Compound  Case  Method  Remark  Result
the transition state of the gas-phase reaction HfCl4 + cyclo[NHSiH2NHSiH2] → Hf(NHSiH2NHSiH2Cl)Cl3  singlet path; second reactant: a molecular model of a silazane ring of two Si; surface modeled: silicon nitride  ωB97X-D3(BJ)  -  Si-Cl distance (forming bond) 2.41 Å; Si-Cl Mayer bond order (forming bond) 0.55
the transition state in the aqueous cleavage of the Si-Cl bond of Si(SiH3)3-Cl (a cluster model of silicon after a halogen's etch) by water (helped by NH4⁺)  3 further explicit waters, etchant at 1 mol/L, direct path with no adduct; at this point: Si-O forms, Si-Cl breaks and H transfer  B3LYP-D4/C-PCM  -  Si-Cl distance (bond to the leaving group) 2.622 Å; magnitude of the imaginary frequency 524 cm-1; Si-O distance (forming bond) 1.873 Å; angle between the forming bond and the bond to the leaving group 178 degrees
gaseous SiCl3(hmds)  hmds: bis(trimethylsilyl)amido  PBE0-D3(BJ)  -  Si-Cl distance (centre to ligand) 2.043 Å; Si-N distance (centre to ligand) 1.688 Å; intrinsic atomic orbital charge on the central Si 1.23 e; Bader charge on the central Si 3.01 e
gas-phase reaction SiCl(CH3)3 + cyclo[OSiH2OSiH2OSiH2] → Si(CH3)3(OSiH2OSiH2OSiH2Cl)  second reactant: a molecular model of a siloxane ring of three Si; surface modeled: silica  ωB97X-D3(BJ)  -  Si-Cl distance (broken bond, in the product) 4.12 Å; Si-Cl Mayer bond order (broken bond, in the product) 0.00; Si-O distance (new bond in the product) 1.66 Å; Si-O Mayer bond order (new bond in the product) 1.02; Si-Cl distance (new bond in the product) 2.06 Å; Si-Cl Mayer bond order (new bond in the product) 1.11
Mo(NH2)Cl4···SiCl(NH2)3 product complex formed from MoCl5 and Si(NH2)4 in the gas phase  doublet; second reactant: a molecular model of an amino group; surface modeled: silicon nitride  ωB97X-D3(BJ)  -  Si-Cl distance (bond that the reaction forms) 2.05 Å; Si-Cl Mayer bond order (bond that the reaction forms) 1.15
precursor complex in the gas-phase ligand metathesis of TiCl4 with SiH3N(CH3)2 yielding Ti(N(CH3)2)Cl3 and SiH3Cl  S = 0  ωB97X-D3(BJ)  -  Si-Cl distance (bond that the reaction forms) 3.16 Å; Si-Cl Mayer bond order (bond that the reaction forms) 0.05
gas-phase silylation reaction SiH2Cl2 + Si2H6 → SiH3SiH2Cl + SiH3Cl  -  ωB97X-D3(BJ)  -  Si-Cl distance (reacting bond in the first reactant) 2.04 Å; Si-Cl Mayer bond order (reacting bond in the first reactant) 1.18; Hirshfeld charge on the Si in the first reactant 0.35 e; Si-Si distance (reacting bond in the second reactant) 2.33 Å; Si-Si Mayer bond order (reacting bond in the second reactant) 0.95; Hirshfeld charge on the Si at the reaction site in the second reactant 0.2 e
the transition state of the gas-phase silylation CrO2Cl2 + Si2H6 → CrO2(SiH3)Cl + SiH3Cl  singlet path  ωB97X-D3(BJ)  -  Si-Cl distance (forming bond) 2.48 Å; Si-Cl Mayer bond order (forming bond) 0.42
the transition state of the gas-phase ligand exchange WCl6 + SiH2I2 → WCl5I + SiH2ClI  singlet path  ωB97X-D3(BJ)  -  Si-Cl distance (forming bond) 2.22 Å; Si-Cl Mayer bond order (forming bond) 0.78
MoCl4 + SiH(CH3)3 → MoHCl3 + SiCl(CH3)3 ligand-exchange transition state in the gas phase  triplet PES  ωB97X-D3(BJ)  -  Si-Cl distance (forming bond) 2.38 Å; Si-Cl Mayer bond order (forming bond) 0.54
gaseous SiCl2(PH3)  -  PBE0-D3(BJ)  -  Si-Cl distance (centre to ligand) 2.146 Å; Si-P distance (centre to ligand) 2.457 Å; intrinsic atomic orbital charge on the central Si 0.39 e; Bader charge on the central Si 1.42 e
gaseous SiCl2I2⁻  doublet, anion of: dichlorodiiodosilane  ωB97X-D3(BJ)  -  Si-Cl distance (center to ligand) 2.103 Å; Si-I distance (center to ligand) 2.646 Å; Cl-Si-Cl angle 103 degrees; Cl-Si-I angle 100 degrees; I-Si-I angle 148 degrees
intermediate of the gas-phase reaction SiCl(CH3)3 + Si(CH3)(OSiH3)3 → Si(CH3)4 + SiCl(OSiH3)3  singlet, whose only reacting bonds are the old Si-C and the new Si-C; second reactant: a molecular model of a methyl; surface modeled: a low-k organosilicate  ωB97X-D3(BJ)  -  Si-Cl distance (bond that the reaction forms) 3.17 Å; Si-Cl Mayer bond order (bond that the reaction forms) 0.13
the transition state of the gas-phase reaction WCl5 + Si(NH2)4 → W(NH2)Cl4 + SiCl(NH2)3  doublet path; second reactant: a molecular model of an amino group; surface modeled: silicon nitride  ωB97X-D3(BJ)  another of the model's groups binds in the highest saddle, which may lie too low  Si-Cl distance (forming bond) 2.44 Å; Si-Cl Mayer bond order (forming bond) 0.59
gas-phase oxidative addition Rh(MeCp) + SiH2Cl2 → Rh(SiH2Cl)(MeCp)Cl  -  ωB97X-D3(BJ)  -  Si-Cl distance (broken bond, in the product) 2.92 Å; Si-Cl Mayer bond order (broken bond, in the product) 0.11; Rh-Si distance (new bond in the product) 2.31 Å; Rh-Si Mayer bond order (new bond in the product) 0.90; Rh-Cl distance (new bond in the product) 2.27 Å; Rh-Cl Mayer bond order (new bond in the product) 0.84
TS of the oxidative addition Mo(CO)5(g) + SiH2Cl2(g) → Mo(SiH2Cl)Cl(CO)5(g)  singlet pathway  ωB97X-D3(BJ)  -  Si-Cl distance (breaking bond) 2.19 Å; Si-Cl Mayer bond order (breaking bond) 0.82; Mo-Si distance (forming bond) 2.93 Å; Mo-Si Mayer bond order (forming bond) 0.31; Mo-Cl distance (forming bond) 2.55 Å; Mo-Cl Mayer bond order (forming bond) 0.46